{"formula": "RaSb2O6", "sg": "P-31m", "xc": "PET-MAD-S 1.6 (machine-learned potential)", "lowest optical phonon at the zone centre (negative if imaginary) [cm⁻¹]": 89.17}
{"formula": "monoclinic C24H20O4", "sg": "P21/c", "case": "at 2 GPa", "xc": "rVV10", "lowest optical phonon at the zone centre (negative if imaginary) [cm⁻¹]": 35.06}
{"formula": "rhombohedral ordered Li0.5Na0.5PbCl3", "sg": "R3", "xc": "SevenNet-l3i5 (machine-learned potential)", "lowest optical phonon at the zone centre (negative if imaginary) [cm⁻¹]": 47.19}
{"formula": "orthorhombic ordered Sn0.25Ge0.75Te", "sg": "Pmmm", "xc": "DFT (PBEsol)", "lowest optical phonon at the zone centre (negative if imaginary) [cm⁻¹]": -73.58}
{"formula": "trigonal In2PdNi2", "sg": "P3m1", "xc": "hybrid DFT (HSE06)", "lowest optical phonon at the zone centre (negative if imaginary) [cm⁻¹]": 64.29}
{"formula": "NiRhCu3", "sg": "Imm2", "xc": "SevenNet-l3i5 (machine-learned potential)", "lowest optical phonon at the zone centre (negative if imaginary) [cm⁻¹]": 74.52}
{"formula": "trigonal ordered W0.5Mo0.5Co4Al", "sg": "P3m1", "xc": "SevenNet-l3i5 (machine-learned potential)", "lowest optical phonon at the zone centre (negative if imaginary) [cm⁻¹]": -59.51}
{"formula": "RbLi2InF6", "sg": "R-3", "xc": "SevenNet-0 (machine-learned potential)", "lowest optical phonon at the zone centre (negative if imaginary) [cm⁻¹]": 52.49}